Simulation summary

compound	symmetry	case	theory	remark	surface energy [J/m2]
RbAu2PSe4	I222, orthorhombic	(010) surface plane, film thickness 12.0 Å	PET-OMAD-S (machine-learned potential)	-	0.09
Mg6Sn5Bi	Immm, orthorhombic	(001) surface plane, film thickness 21.7 Å	HSE06	doubtful: it includes the strain energy of another functional's geometry	0.52
HfZr2CN2	I4/mmm, tetragonal	(110) surface plane, film thickness 9.1 Å	r²SCAN+D3(BJ)	-	1.98
NaCa3Bi2H	Immm, orthorhombic	(100) surface plane, film thickness 11.5 Å	HISS+SOC	doubtful: it includes the strain energy of another functional's geometry	0.89